DFT results

We ran rev-vdW-DF2 on CH3CCN(CH3)CH3(ads) → N(CH3)2(ads) + CH3CC(ads) on mixed-terminated (Al/Ni) NiAl(110) (remark: not checked against measurements) and found that its reaction energy (each species adsorbed separately) is 0.06 eV.

We ran RPBE//PBE0-D3(BJ) on the gas-phase reaction MoOCl4 → MoOCl3 + Cl and found that its reaction enthalpy at 298 K is 207.0 kJ/mol.